First-principles data

Crystal	Symmetry	Case	experimental value	Theory	Remark	Result
ZnTi5N6	No. 12	-	-	DFT (r2SCAN)	-	surface formation energy of the most favourable termination of the easiest face at the N-rich extreme 1.32 J m⁻²
LuBiO4	No. 13	vanadium substitutional on Lu	-	the study of a defect in HSE06 (on r²SCAN's structures)	-	deepest defect level from the nearest band edge (HSE06) 0.71 eV
NaPd3InSn	No. 156	neutral point defect V_Pd	-	DFT (r2SCAN)	-	change in net magnetic moment per vacancy 0.00 μ_B
Cd5OS4	No. 82	(310) surface	-	r²SCAN+rVV10	-	surface energy 0.76 J m⁻²
tetragonal barium titanate	-	(210) surface	-	DFT (r2SCAN)	-	anion-site hydrogen adsorption energy ΔE_ads 0.10 eV
LiRu3Al4	Pmmm	-	-	DFT (r2SCAN)	-	net magnetic moment μ 0.00 μB/atom
Mg2Al7	P-31m	-	-	DFT (r2SCAN)	-	net magnetic moment μ 0.00 μB/atom
Ag2HgSnTe2S2	No. 1	-	-	r²SCAN+rVV10	-	crystal density 6.24 g/cm³; energy above the convex hull of competing phases 61 meV atom⁻¹; atomisation energy per atom 2.92 eV per atom
Lu4Ni2PbGe4	No. 12	(401) surface, no spin	-	DFT (r2SCAN)	perhaps lowered by a distortion	surface energy 1.15 J m⁻²
Ca2Zr3O8	C2/m	(100) surface, slab: large	-	the study of adsorption in HSE06+D4 (starting from r²SCAN's structures)	-	energy of adsorption of fluorine from D4-corrected HSE06 1.93 eV
K3AsSe3	P213	-	-	r²SCAN+rVV10	-	volume 31.9 Å³/atom
RuSi2	No. 64	-	-	r²SCAN+rVV10	-	crystal density 6.28 g/cm³; energy above the convex hull of competing phases -46 meV atom⁻¹; atomisation energy per atom 6.01 eV per atom
tavorite-type NaFe(SO4)F	-	-	-	r²SCAN+U	-	calculated smallest valence-to-conduction band separation at the same k-point 3.67 eV
Ni3(BO3)2	Pnnm	-	-	r²SCAN+U	-	rigidity modulus 83 GPa; E-modulus 213 GPa
Zr3N4	Pnma	interstitial O	-	the study of a defect (r²SCAN, against HSE06's band edges)	-	E_form (mid-gap Fermi level, growth conditions favoring the defect) 3.88 eV; midgap interstitial formation energy E_form relative to the elemental phase -0.24 eV
Nb5S4	No. 87	-	-	r²SCAN+rVV10	-	incompressibility 148 GPa
Nb3Te4	No. 176	(10-10) surface	-	BEEF-vdW, on RPBE's structures	-	E_ads(H) from BEEF-vdW -0.86 eV; OH adsorption energy (BEEF-vdW) -2.21 eV; hydrogen adsorption energy minus OH adsorption energy calculated with the BEEF-vdW functional 1.36 eV
HfO2	Pca21	-	HfO2 (phase not stated): electronic permittivity 4 (from refractive index squared)	DFT (r2SCAN)	-	electronic part of the relative permittivity (ε_el) 4.70; lowest zone-center optical phonon frequency 122 cm-1; maximum zone-center phonon frequency with LO-TO splitting 789 cm-1
Ni3RuSi4	No. 146	-	-	DFT (r2SCAN)	-	mean formation energy of a set of vacancies 0.28 eV
InGaSnO5	No. 62	(011) surface	-	DFT (r2SCAN)	-	surface energy 0.81 J m⁻²
Pt15ZnSi8	No. 119	Zn in dilute solid solution	-	DFT (r2SCAN)	with the Zn on Si	dopant heat of solution ΔH_sol -1.04 eV; dopant solution enthalpy ΔH_sol at the solid solubility limit 0.01 eV; impurity relaxation volume Ω_rel 1.8 Å^3; dopant–vacancy binding energy -0.23 eV
Sc8CN3	R-3m	(10-17) surface	-	r²SCAN+rVV10	-	surface energy 2.16 J m⁻²
La4Ni3Rh	No. 25	point defect O_i	-	DFT (r2SCAN)	-	binding energy of an extra oxygen atom to the host lattice 4.66 eV; effective volume of one added oxygen atom 19.6 Å^3; M_tot(host cell + one O atom) − M_tot(host cell) 0.00 μ_B
BaSnP	No. 129	-	-	DFT (r2SCAN)	-	energy cost of the most favourable interchange of two atoms of different species 1.67 eV
Hf2NbC2	No. 15	(010) surface	-	DFT (r2SCAN)	-	surface energy 2.73 J m⁻²
La2MnVO6	P21/c	neutral O vacancy	-	DFT (r2SCAN)	-	change in net magnetic moment per vacancy 2 μ_B
BaPb3O4	No. 164	-	-	hybrid DFT (HSE06)	-	calculated smallest valence-to-conduction band separation at the same k-point 2.70 eV
inverse spinel zinc orthostannate	No. 74	point defect Zn_i	-	DFT (r2SCAN)	may include the filling of a band	binding energy of an extra zinc atom to the host lattice -2.27 eV; single-Zn insertion potential -1.14 V
Hf3Ge	No. 86	point defect B_i	-	DFT (r2SCAN)	-	binding energy of an extra boron atom to the host lattice 0.33 eV; effective volume of one added boron atom 6.0 Å^3; M_tot(host cell + one B atom) − M_tot(host cell) 0.00 μ_B
CuTa2Te4	No. 11	-	-	r²SCAN+rVV10	-	formation energy -0.34 eV per atom
Ta18AlGe11	No. 5	-	-	DFT (r2SCAN)	-	rigidity modulus 100 GPa; E-modulus 257 GPa
KSn2Se4	No. 8	-	KSn2Se4 (monoclinic): density 4.38 g/cm³ (single crystal, calculated from X-ray cell)	r²SCAN+rVV10	-	crystal density 4.33 g/cm³; energy above the convex hull of competing phases 16 meV atom⁻¹; atomisation energy per atom 3.35 eV per atom